First-principles data

P₂O₂Te (C2/c, #15) was studied in r2SCAN+rVV10, where its mass per unit volume equals 3.69 g/cm³, its energy relative to the most stable decomposition products equals 174 meV/atom and its E_coh equals 4.10 eV per atom.